{"formula": "In1 Ni5 Sc12", "sg": "#71", "xc": "DFT-r2SCAN", "ρλ product along the least favorable axis [×10⁻¹⁶ Ω m²]": 38.5}